DFT results

Task: estimate the r2SCAN+D3(BJ)-ATM result for the neutral N self-interstitial in ScIn6GaN8 in C2/m (32-atom cell, chemical potentials of the pure elements) (remark: doubtful: it includes the strain energy of another functional's geometry).
Answer: ΔEf 2.3 eV

Q: What does N12 give for Zn incorporated on the Pt sublattice in Cu3Au-type Pt3Sn (substituted fraction x = 1/24)?
A: The mean density of states in a window of roughly ±0.4 eV centred on EF is 0.314 states/eV per atom.

Task: estimate the r²SCAN result for neutral Li at an interstitial site in Tl2SnO3 in Pnma (cell size N_atoms = 48).
Answer: maximum host-atom displacement 0.990 Å

Q: What does optB88-vdW give for NbPtGe in P21/m?
A: The mean density of states in a window of roughly ±0.4 eV centred on EF is 0.526 states/eV per atom.

Q: What does r²SCAN give for Bi substituting for Ge in GeSi6C in Amm2 (1 in 4)?
A: The mean density of states in a window of roughly ±0.4 eV centred on EF is 0.116 states/eV per atom.

Task: estimate the MS1 result for a (010)-oriented ScAsTe surface in Pnma (thickness t = 7.8 Å).
Answer: electron affinity χ 4.2 eV

Task: estimate the r²SCAN result for rock-salt SnAs in Fm-3m.
Answer: mean density of states in a window of roughly ±0.2 eV centred on EF 0.312 states/eV per atom and average electron speed at the Fermi level 15.01 10⁵ m/s

Task: estimate the PBEsol result for neutral Pt on the Si site in Pt5PbSi in P4/mmm (28-atom cell, chemical potentials of the pure elements).
Answer: ΔEf 4.2 eV

Q: What does SCAN+rVV10 give for neutral Ga on the Sn site in Ga6AlSn in P4/mmm (cell size N_atoms = 32)?
A: The mean density of states in a window of roughly ±0.4 eV centred on EF is 0.448 states/eV per atom.

Task: estimate the r2SCAN+D4 result for a neutral Ga vacancy defect (next to 4 As) in InGa3PAs3 in Pmm2 (cell size N_atoms = 32).
Answer: theoretical maximum gap around the Fermi energy 0.818 eV and theoretical electronic gap between occupied and empty levels 0.000 eV

Task: estimate the HSE06 result for Al2PAs in R-3m.
Answer: mean density of states in a window of roughly ±0.4 eV centred on EF 0.246 states/eV per atom

Q: What does LDA give for a neutral Sn vacancy defect in Sc10Sn3Sb3 in P-62m (cell size N_atoms = 32)?
A: The mean density of states in a window of roughly ±0.4 eV centred on EF is 0.990 states/eV per atom.

Task: estimate the HSE06 result for the (11-20) surface of SrCaCu2As2 in P-3m1 (8.3 Å film).
Answer: theoretical band gap Eg 1.1 eV

Q: What does PBEsol give for Nb2W3Mo4 in P-3m1?
A: The mean density of states in a window of roughly ±0.2 eV centred on EF is 0.496 states/eV per atom, the shear modulus (VRH average) is 123.1 GPa, the E_Hill is 321.1 GPa, the C11 is 432.6 GPa, the C12 is 186.4 GPa and the C13 is 206.8 GPa.

Task: estimate the r2SCAN+D3(BJ) result for the (100) surface of CaRhSiN in P4/nmm (3.9 Å film).
Answer: E_vac − E_VBM 3.5 eV

Task: estimate the TM result for a (100)-oriented Au4In surface in I4/m (thickness t = 9.9 Å) (remark: doubtful: it includes the strain energy of another functional's geometry).
Answer: E_surf 1.3 J/m2